First-principles data

compound, system, functional, nearest-neighbor W-Ni distance (shortest) [Å], nearest-neighbor W-Al distance (shortest) [Å], W solute Bader net charge [e], "GB expansion along the plane normal, referenced to the clean GB [Å]"
W_Al at the Σ7 (321)[-111] STGB in CsCl-type NiAl, areal solute density 1.09 atoms/nm², r²SCAN, 2.46, 2.70, 0.36, 0.01